Simulation summary

Mg3Zn2CdS3Se3 (P31m) by GLLB-SC -> effective mass of electrons 0.19 m0
Lu2ScInN4 (I-4m2) by DFT (r2SCAN) -> effective mass of electrons 0.31 m0
WMoS3Se (Cm), +1.5% biaxial strain in the (100) plane by GFN1-xTB (tight binding) -> effective mass of electrons 0.70 m0
TaSbO5 (I4mm), at 5 GPa by DFT (PBEsol) -> effective mass of electrons 1.25 m0
LiBiO3 (R-3c), -3% biaxial strain in the (0001) plane, other dimensions held by DFT (PBEsol) -> effective mass of electrons 0.56 m0
Ba3ZrTi2O9 (Pmm2), at 2.5 GPa by PW91 -> effective mass of electrons 0.70 m0
KScZr2O6 (Amm2) by DFT (PBEsol) -> effective mass of electrons 1.46 m0
Cd5SeTe4 (R3m), -3.6% biaxial strain in the (0001) plane, other dimensions held by DFT (PBEsol) -> effective mass of electrons 0.06 m0
Sn4ZnS5 (I4/mmm) by DFT (r2SCAN) (remark: doubtful: the gap is so narrow that the bands may be inverted) -> effective mass of electrons 0.26 m0
Y2AlInN4 (Cm) by DFT (PBE) -> effective mass of electrons 0.19 m0
BaPbTi2O6 (Amm2) by PBE+U -> effective mass of electrons 0.85 m0
YScInN3 (P3m1) by DFT (PBE) -> effective mass of electrons 0.49 m0